Computed values

HfNb5Mn4Ru2 (#107), far configuration | DFT (r2SCAN) | minimum Hf–Hf separation: 5.351 Å